DFT results

[LAK on r2SCAN geometries] amorphous oxide of Ga and Zn in the atomic ratio 2:1, O atom (neighbours Ga at 1.90 Å (which has 4 O), Ga at 1.91 Å (4 O), Ga at 1.93 Å (4 O); 2.78 Å from the defect) at an O vacancy (charge 0; the missing O was bonded to 2 Ga and 1 Zn; nearest metals Ga at 1.7 Å, Zn at 1.7 Å, Ga at 2.4 Å, Ga at 3.2 Å and Ga at 3.5 Å) (remark: such values missed their lab check; a learned potential made the glass): nuclear quadrupole coupling constant C_Q of ¹⁷O = 5.89 MHz, quadrupolar asymmetry parameter ηQ = 0.18
[DFT (r2SCAN)] amorphous In-Ga-Zn oxide (In:Ga:Zn = 1:2:1), O atom (bonded to 3 Ga; 3.51 Å from the defect) at interstitial H (charge -1; as a hydroxyl; nearest metals Zn at 2.5 Å, Zn at 2.5 Å, Ga at 2.6 Å, Ga at 2.6 Å and Ga at 2.9 Å) (remark: such values missed their lab check; a learned potential made the glass; metals trap two of the electrons, and in HSE06 such forms are almost never as stable as charge +1; includes a lasting rearrangement of the glass): nuclear quadrupole coupling constant C_Q of ¹⁷O = 4.95 MHz, quadrupolar asymmetry parameter ηQ = 0.26
[DFT (r2SCAN)] amorphous In-Ga oxide (In:Ga = 1:2), O atom (bonded to 3 Ga; 3.30 Å from the defect) at interstitial H (charge -1; as H on metal; nearest metals Ga at 1.5 Å, Ga at 2.8 Å, Ga at 3.0 Å, Ga at 3.3 Å and In at 3.4 Å) (remark: such values missed their lab check; a learned potential made the glass; usually not the lowest form at this charge): nuclear quadrupole coupling constant C_Q of ¹⁷O = 6.12 MHz, quadrupolar asymmetry parameter ηQ = 0.36
[LAK on r2SCAN geometries] amorphous oxide of In and Ga in the atomic ratio 1:1, O atom (bonded to 3 In and 1 Ga; to 2 In and 1 Ga without the defect; 2.92 Å from the defect) at an O vacancy with one H 3.7 Å away (charge -1; as H on metal; the missing O was bonded to 1 In and 2 Ga; the metals nearest to the vacant site are In at 1.5 Å, In at 2.0 Å, In at 2.4 Å, In at 3.3 Å and Ga at 3.3 Å) (remark: such values missed their lab check; a learned potential made the glass; it may ionize in a larger cell; metals trap two of the electrons, and in HSE06 such forms are almost never as stable as charge +1): nuclear quadrupole coupling constant C_Q of ¹⁷O = 1.25 MHz
[HSE06 on r2SCAN geometries] In-Ga-Zn oxide (amorphous, 1:3:6 metal atomic ratio), O atom (bonded to 2 Ga and 1 Zn; 2.81 Å from the defect) at an O vacancy holding two H (charge 0; as two H on metals; the missing O was bonded to 2 Ga and 1 Zn; nearest metals Ga at 1.8 Å, Ga at 1.9 Å, Zn at 2.5 Å, Ga at 2.6 Å and Zn at 3.2 Å) (remark: such values missed their lab check; a learned potential made the glass): nuclear quadrupole coupling constant C_Q of ¹⁷O = 5.21 MHz
[HSE06 on r2SCAN geometries] amorphous oxide of In and Ga in the atomic ratio 3:1, O atom (bonded to 2 In and 1 Ga; 2.97 Å from the defect) at interstitial H (charge -1; as H on metal; nearest metals In at 1.7 Å, In at 2.1 Å, In at 2.9 Å, Ga at 3.0 Å and In at 3.6 Å) (remark: such values missed their lab check; a learned potential made the glass; usually not the lowest form at this charge; includes a lasting rearrangement of the glass): nuclear quadrupole coupling constant C_Q of ¹⁷O = 5.43 MHz
[HSE06 on r2SCAN geometries] In-Ga-Zn oxide (amorphous, 1:3:2 metal atomic ratio), O atom (bonded to 1 In, 1 Ga and 2 Zn; 3.02 Å from the defect) at interstitial H (charge +1; as a hydroxyl; nearest metals Ga at 2.4 Å, Ga at 2.5 Å, Ga at 2.5 Å, Zn at 2.6 Å and In at 3.1 Å) (remark: such values missed their lab check; a learned potential made the glass): nuclear quadrupole coupling constant C_Q of ¹⁷O = 2.36 MHz
[HSE06 on r2SCAN geometries] In-Ga-Zn oxide (amorphous, 3:1:1 metal atomic ratio), O atom (bonded to 3 In and 1 Zn; 3.58 Å from the defect) at an O vacancy with one H 4.0 Å away (charge -1; as H on metal; the missing O was bonded to 2 In and 2 Zn; the metals nearest to the vacant site are Ga at 1.6 Å, In at 1.6 Å, Zn at 2.1 Å, Ga at 3.2 Å and Zn at 3.4 Å) (remark: such values missed their lab check; a learned potential made the glass; it may ionize in a larger cell; metals trap two of the electrons, and in HSE06 such forms are almost never as stable as charge +1): nuclear quadrupole coupling constant C_Q of ¹⁷O = 2.18 MHz
[HSE06 on r2SCAN geometries] amorphous InGaZnO4, O atom (bonded to 2 In and 1 Zn; to 2 In and 2 Ga without the defect; 3.24 Å from the defect) at an O vacancy holding one H (charge -1; as H on metal; the missing O was bonded to 1 In and 2 Ga; nearest metals Ga at 1.7 Å, Ga at 1.8 Å, In at 2.4 Å, Zn at 2.8 Å and Zn at 3.2 Å) (remark: such values missed their lab check; a learned potential made the glass; metals trap two of the electrons, and in HSE06 such forms are almost never as stable as charge +1): nuclear quadrupole coupling constant C_Q of ¹⁷O = -3.63 MHz
[LAK on r2SCAN geometries] amorphous oxide of Ga and Zn in the atomic ratio 1:5, O atom (bonded to 1 Ga and 2 Zn; 3.22 Å from the defect) at interstitial H (charge +1; as a hydroxyl; nearest metals Zn at 2.3 Å, Zn at 2.4 Å, Zn at 2.4 Å, Ga at 2.6 Å and Zn at 3.1 Å) (remark: such values missed their lab check; a learned potential made the glass; includes a lasting rearrangement of the glass): nuclear quadrupole coupling constant C_Q of ¹⁷O = 3.91 MHz
[HSE06 on r2SCAN geometries] amorphous oxide of In and Zn in the atomic ratio 1:5, O atom (bonded to 1 In and 3 Zn; 3.59 Å from the defect) at two interstitial H from a split H2 (charge 0; as one H on metal and a hydroxyl; the metals nearest to either H are Zn at 1.7 Å, Zn at 1.7 Å, Zn at 2.3 Å, Zn at 2.4 Å and Zn at 2.6 Å) (remark: such values missed their lab check; a learned potential made the glass): nuclear quadrupole coupling constant C_Q of ¹⁷O = 2.13 MHz
[HSE06 on r2SCAN geometries] amorphous oxide of In and Zn in the atomic ratio 5:1, O atom (bonded to 3 In and 1 Zn; 3.18 Å from the defect) at an O vacancy holding two H (charge 0; as two H on metals; the missing O was bonded to 3 In; nearest metals In at 1.8 Å, In at 2.3 Å, In at 2.4 Å, In at 3.1 Å and In at 3.3 Å) (remark: such values missed their lab check; a learned potential made the glass): nuclear quadrupole coupling constant C_Q of ¹⁷O = 2.39 MHz